DFT results

| Formula | Symmetry | System | Method | Calculated minimum direct band gap [eV] |
|---|---|---|---|---|
| half-Heusler SnIrNb | - | -1.6% biaxial strain parallel to (001) | DD-r²SCANH | 1.444 |
| BaSrSc2Se6 | Cm | on the lattice of BaSrSc2Te6 | Hartree-Fock | 8.958 |